DFT results

formula  space group  theory  result
Ba2Ca3Au4  P21/c  DFT-r2SCAN  average Bader volume of Ba 29.4 Å^3; average Bader volume of Ca 15.6 Å^3; average Bader volume of Au 40.1 Å^3
C2H3InO5  I-42d  r2SCAN+rVV10  stiffness matrix element C11 65.3 GPa; stiffness matrix element C12 16.8 GPa; stiffness matrix element C13 30.4 GPa; stiffness matrix element C33 73.5 GPa; stiffness matrix element C44 14.4 GPa; stiffness matrix element C66 1.6 GPa